Simulation summary

Within DFT-PBEsol, a thin (110)-oriented layer of YPtCd (about 8 Å thick, with Zn for the outermost Cd) is found to have an average nearest-neighbour interatomic distance of 2.814 Å, a thickness t measured between outermost atomic centres of 5.268 Å and a first-neighbor distance from a substitutional site to the film's host atoms of 2.821 Å.